DFT results

BiO<sub>4</sub>Ta (#30), neutral V<sub>O</sub> defect (3-fold site), calculated in a cell of 24 atoms by TASK → calculated gap between filled and empty levels 2.080 eV